Computed values

an O vacancy with added 2 H near the interface of amorphous Al2O3 on ZnO(11-20) (0.5 Å from interface 1 on the ZnO side) was studied in HSE06 hybrid DFT (remark: one site in one model; a metastable level; this method missed its lab check), where its (+1/0) charge transition level above the VBM of ZnO equals 0.99 eV.